DFT results

GaAs (gallium arsenide), substitutional hafnium on the gallium site (Hf$_\text{Ga}$), charge 0, spin 1/2, about D2 symmetry, nucleus: Ga with 4 As at 2.44 to 2.45 Å, 8.04 Å from the atom with the most spin, mean of 4 alike by r²SCAN on HSE06 geometries (remark: another electronic state than HSE06's; the isotropic part lacks core polarization; in a test radical the isotropic part was over 25% off the all-electron value) => isotropic hf interaction constant a of ⁶⁹Ga 14.2 MHz, b(⁶⁹Ga) (axial hf term, A∥ = a + 2b) 0.48 MHz